isolated Mn atom on suspended pristine bilayer SiO₂ (hexagonal) | RPBE on r²SCAN+rVV10 geometries (remark: the same calculation in r2SCAN+rVV10 missed its lab check) | depth of the deepest binding site below the free-atom energy (positive if bound): -0.06 eV | saddle-point energy for passing through, measured from the free-atom limit: 1.67 eV
the aqueous cleavage of the Si-N bond of Si(NH2)3-N(SiH3)2 (a cluster model of silicon nitride) by water (helped by H2PO4⁻), 3 further explicit waters, etchant at 1 mol/L, associative path | LC-ωPBE-D3(BJ)/SMD//B3LYP-D4 (remark: this method missed its lab check; in ωB97M-V/SMD it lies below a neighboring minimum, so is no barrier from that side) | free energy of the hydrogen-transfer transition state TS2 with respect to the isolated reactants at 25 °C: 0.2 kJ mol⁻¹
gaseous BCl(AsH3), name: (arsine)chloroboron | ωB97M-V without VV10//ωB97X-D3(BJ) | permanent electric dipole moment: 1.20 D
a-Si₃N₄ slab terminated by NH₂ (4.3 nm⁻²) and NH (4.3 nm⁻²), full inhibitor layer of pyrrole (bound by pyrrole → C4H4N* + H*, opening a bond of the surface), in-plane cell area 1.16 nm², areal density of 1.7 molecules/nm² | r²SCAN+rVV10 (remark: one more molecule would fit; one patch of a glass that a learned potential made; sensitive to the site; the slab has a lower form; this layer may not form) | slab E_HOMO (vacuum level = 0): -5.11 eV | conduction-band edge of the slab with respect to the vacuum level: -0.96 eV
a-Ta₂O₅ slab with 4.7 surface OH per nm², reaction O-H* + MoCl5 → O-MoCl4* + HCl at a full inhibitor layer of butanethiol (bound by BuSH + OH* → C4H9S* + H2O; 3.1 per nm²), supercell area of 1.27 nm² | optB88-vdW//r²SCAN+rVV10 (remark: not checked against measurements; from a constrained structure, not a true saddle; one patch of a glass that a learned potential made; other bonds change too; the reference layer relaxed to a lower form; the slab has a lower form) | TS energy relative to separated reactants: -0.19 eV | ΔE‡ shift of the TS level by the inhibitor (inhibited − uninhibited, best site on each): 1.92 eV
solid Ca(C14H23)2(thf) (C14H23 has SMILES CC(C)c1cc(C(C)C)c(C(C)C)[cH-]1), molecular crystal, space group C2/c, 2 formula units per primitive cell, hypothetical packing copied from the Sr analogue | rev-vdW-DF2 (remark: this method missed its lab check on differences between like compounds; this functional's sublimation energies depend on the pseudopotentials) | sublimation energy excluding zero-point and thermal contributions: 176.2 kJ mol⁻¹ | enthalpy of sublimation at 298 K, estimated as the static sublimation energy minus 2RT: 171.2 kJ mol⁻¹ | cohesive energy of the crystal relative to unrelaxed molecules: 183.8 kJ mol⁻¹ | energy change on relaxing an isolated molecule from its crystal geometry: -7.6 kJ mol⁻¹
amorphous InGaZnO4, O atom (bonded to 1 Ga and 2 Zn at 1.83 to 1.98 Å), defect-free, quenched sample 7 | DFT-r2SCAN (remark: such values missed their lab check; a learned potential made the glass) | electric quadrupole coupling constant C_Q of the O-17 nucleus: 2.62 MHz | EFG asymmetry parameter η: 0.72
hydroxylated α-Al₂O₃(0001) surface (15.3 bridging OH nm⁻²), reaction O-H* + ZnEt2 → O-ZnEt* + C2H6 (first ligand exchange), surface supercell of 1.37 nm² | ωB97M-V//r²SCAN+rVV10 (remark: not checked against measurements) | pre-reaction adsorption energy, negative when bound: -0.93 eV | energy of the separated products relative to the separated reactants: -1.62 eV | E_rxn with the gaseous product still adsorbed, relative to the separated reactants: -1.95 eV | energy needed to release the adsorbed product into the gas phase: 0.34 eV
gas-phase reaction Ta(OMe)5 + NH3 → Ta(NH2)(OMe)4 + MeOH | transition-state theory on ωB97M(2)//PBE0-D3(BJ) (remark: not checked against measurements; the saddle lies below the separated products; the barrier from the reactants' complex may be much higher) | log10 of the pseudo-first-order rate constant in s⁻¹ at 100 Pa of co-reactant and 200 °C: 0.0 | log10 of the pseudo-first-order rate constant in s⁻¹ at 100 Pa of co-reactant and 300 °C: 0.3 | log10 of the pseudo-first-order rate constant in s⁻¹ at 100 Pa of co-reactant and 400 °C: 0.5
bare monoclinic HfO2(001), surface Hf atom (bonded to 6 O, and to O of the adsorbate; 1.2 Å below the adsorbate-free surface's top heavy atom) beside intact adsorbed acetic acid, coverage 0.95 per nm² | PBEsol ΔSCF on r²SCAN+rVV10 geometries (remark: its lab check passed, but had no case like this; the surface is metastable, as it has a lower form; at best metastable, as a reacted form is lower; a bond of the surface opens; less sure for a transition metal in a compound) | XPS chemical shift of Hf 4f7/2 from the substrate component: 0.12 eV
the reaction cyclo[CH2CH2CH2CH2CH2CH2]* → cyclo[CH2CH2CH2CH2CH2CH]* + H* on Si-terminated Mo3Si(110) | harmonic transition-state theory on r²SCAN+rVV10//rev-vdW-DF2 (remark: the same calculation in rev-vdW-DF2 missed its lab check on barriers; the barrier may be too low, as DFT didn't follow the whole path) | log10 of the forward rate coefficient in s⁻¹ at 200 °C: -1.0 | log10 of the forward rate coefficient in s⁻¹ at 300 °C: 1.2 | log10 of the forward rate coefficient in s⁻¹ at 400 °C: 2.9 | lg(k_rev/s⁻¹) at 300 °C, site-normalised, unit coverages: 3.1 | log10 of the reactive sticking coefficient at 300 °C: -9.6
AlH₃F_ads + RuOF₃_ads → RuHOF₃_ads + AlH₂F_ads over Ru(0001) | harmonic transition-state theory on r²SCAN+rVV10//rev-vdW-DF2 (remark: the same calculation in rev-vdW-DF2 missed its lab check on barriers; the path may rise further; only an estimate, as no saddle converged) | log10 k_fwd (s⁻¹ per site, unit coverages) at 200 °C: 2.0 | log10 k_fwd (s⁻¹ per site, unit coverages) at 300 °C: 3.9 | log10 k_fwd (s⁻¹ per site, unit coverages) at 400 °C: 5.2 | lg(k_rev/s⁻¹) at 300 °C, site-normalised, unit coverages: 8.9
LiNbO3-type LiO₃Ta, interstitial arsenic atom | G₀W₀@r²SCAN + r²SCAN relaxation energies (remark: a lower state may be missing; an unsure finite-size correction; the host's gap is unsure; the guest may have taken a host atom's site; not converged with the cell's size; not checked against measurements) | (+5/+3) level relative to the valence band maximum: 2.80 eV
amorphous MoO₃, OH coverage 4.1 nm⁻² (native MoOx model), reaction O-H* + Ru(acac)3 → O-Ru(acac)2* + Hacac (Ru(acac)3 = tris(acetylacetonato)ruthenium), supercell area of 1.46 nm² | rev-vdW-DF2//r²SCAN+rVV10 (remark: r2SCAN+rVV10 missed its lab check on barriers; an electron probably moves on adsorption; from a constrained structure, not a true saddle; one patch of a glass that a learned potential made; the adsorbed molecule is an ion) | activation barrier from the adsorbed state: 0.94 eV
F atom loss from gaseous CH₂FCHF₂ to form CHF₂CH₂, parent molecule: 1,1,2-trifluoroethane | r²SCAN-D4//ωB97X-D3(BJ) (remark: not checked against measurements) | energy required to break the bond at T = 0 K: 4.55 eV
Al(111) with a terrace I density of 0.9 per nm², etch step *AlI + *I → AlI2(g) (the Al is an adatom, and takes I from the terrace), cell area 1.10 nm² | r²SCAN+rVV10 (remark: not checked against measurements; the saddle may be that of another motion) | reaction barrier: 0.01 eV | reverse reaction barrier with the products still adsorbed: 0.30 eV
NiSi [Pnma, orthorhombic], native nickel interstitial, interstitial void site, not a split interstitial, lowest-energy configuration found | PBEsol + dilute-defect thermodynamics with r²SCAN vibrations (remark: not checked against measurements) | log₁₀ of the thermal-equilibrium defect concentration per lattice site at 400 °C at exact stoichiometry: -8.9 | log10 of the equilibrium defect concentration per lattice site at 400 °C with 0.2 at.% excess Ni: -3.7 | log10 of the equilibrium defect concentration per lattice site at 400 °C with 0.2 at.% excess Si: -15.0
TiN(111), with a full layer of O in the places of the next N, and H on one O in three, reaction O-H* + HfCp(OMe)3 → O-Hf(C5H5)(OMe)2* + MeOH (with further changes of bonds; HfCp(OMe)3 = (cyclopentadienyl)trimethoxohafnium), 0.93 nm² cell | r²SCAN+rVV10 (remark: not checked against measurements; other bonds change too) | reaction energy between isolated reactants and isolated products: -1.43 eV | energy cost of desorbing the volatile by-product: 0.24 eV
zinc-blende SiGe [F-43m], Pd on Si's site, an ordered alloy, net spin 1 μB at charge +1 and 0 μB at charge 0 | DD-r²SCAN + one-dimensional multiphonon theory with HSE06 coupling (remark: the same atoms are lower as another defect; the spin is unsure; from an extrapolated curve; near or past the s-wave limit, so it only shows fast capture; such values missed their lab check badly, and real capture can be far faster) | direct MPE hole capture cross section at room temperature (initial charge 0): 1.7e-14 cm²
clean (110) facet of W, reaction Hf(MeCp)2Me(OMe) → Hf(MeCp)2(OMe)* + Me* (Hf(MeCp)2Me(OMe) = methoxo(methyl)bis(methylcyclopentadienyl)hafnium) at a full inhibitor layer of ethanol (bound by EtOH → C2H5O* + ½ H2; 6.7 per nm²), 1.48 nm² slab cell, gas phase at 10 Pa | transition-state theory on rev-vdW-DF2//r²SCAN+rVV10 (remark: not checked against measurements; an unconfirmed saddle; the inhibitors move aside, over an unknown barrier; with estimated vibrations) | log10 of the forward rate constant from the adsorbed state (s⁻¹) at 250 °C: -16.3
wurtzite-type GaN with antimony substituted on 4.17% of the cation sites, zero pressure, single Ga₄₆Sb₂N₄₈ SQS realization, uniform (no nucleation or domain walls) switching through the layered hexagonal structure | DFT-r2SCAN (remark: not checked against measurements) | relative energy of the reversed state (initial state = 0, dopants not redistributed): 0.0 meV per formula unit | ferroelectric polarization P_s along c, half of the total reversal 2P_s: 128.0 μC/cm²
(336̄1) twin boundary of WC-structured TaN | RPBE (remark: not checked against measurements; the cut leaves faces that lie above the crystal's plain ones) | work of separation of the interface: 3.40 J/m^2
cubic AlP, fluorine-on-phosphorus substitution, uncharged defect, fluorine relaxed away from the ideal site, effectively an interstitial with an adjacent vacancy | DFT-HSE06 | on-site force constant of F along the softest direction: 2.5 eV/Å² | on-site IFC of F (intermediate axis): 3.3 eV/Å² | maximum principal value of the onsite force-constant tensor Φ_ii of the fluorine atom: 10.4 eV/Å²
low quartz (O₂Si), antimony-on-silicon substitution, charge 0, spin 1/2, about C1 symmetry, nucleus: O with 2 Si at 1.62 to 1.63 Å, 3.32 Å from the atom with the most spin | DFT-HSE06 | p-projected spin magnetization within the atom's PAW sphere: 0.006 electrons